DFT results

With hybrid DFT (HSE06), we obtain for Zn substituting for Co (Zn(Co)) in AgCoF4 [Cmmm] (1 in 4) (remark: not the ground state; doubtful) a theoretical widest gap near the Fermi level of 1.071 eV.
With r2SCAN+D3(BJ), we obtain for Na substituting for Bi (Na(Bi)) (site 2 of 2) in rhombohedral barium bismuthate [R-3] (1 in 8) a substitution energy of -0.22 eV.
Calculations on the neutral Al vacancy (V(Al)) (8-fold site) in Ti2CoCuAl4 [R-3m] (32-atom cell) with r2SCAN+rVV10 yield a density of states within about 0.4 eV of the Fermi level of 0.543 states/eV per atom, a spin polarisation near the Fermi level of 30.36 %, a net spin moment of the cell of 7.665 μB and a largest spin moment on one atom of 1.173 μB.
With HSE12, we obtain for the (11-20) surface of Ni2Au3CuSn6 [P-31m] (3.6 Å film) a density of states within about 0.2 eV of the Fermi level of 0.459 states/eV per atom.
Calculations on a neutral Ni-on-N antisite in La2NiN2 [I4/mmm] (25-atom cell, from the pure elements) with hybrid DFT (HSE06) (remark: doubtful: it includes the strain energy of another functional's geometry) yield a defect formation energy of 3.96 eV.
Calculations on the neutral Rh vacancy (V(Rh)) (site 3 of 4) in Ti2Rh9Zn [P4/mmm] (48-atom cell) with HISS yield a density of states within about 0.4 eV of the Fermi level of 0.551 states/eV per atom.
Calculations on Y5FeTe4 [I4/m] with DFT (PBEsol) yield a volume of 27.2 Å³ per atom.
Calculations on neutral interstitial Mo (Mo(i)) in ordered W0.5Mo0.5Se2 [P-6m2] (24-atom cell) with hybrid DFT (HSE06) yield a theoretical gap between filled and empty levels of 0.000 eV.